* interstitial hydrogen near the interface between amorphous HfO2 and the underlying amorphous In2O3, d = 0.6 Å from interface 1 into a-In2O3, bonding: 1 O (q = +1), 2 Hf + 1 In (q = -1): HSE06 hybrid DFT (remark: one site in one model; shallow levels aren't counted; its depth differs with its charge) equilibrium charge state over the entire bandgap of amorphous In2O3 1 e